Simulation summary

BaPbV2Se6 (P-6m2, no. 187) / PET-OMat-S (machine-learned potential) (remark: doubtful: the cell and its end members may not have kept one structure) / energy of mixing from BaVSe3 and PbVSe3 in the P63/mmc structure: -1.146 meV/atom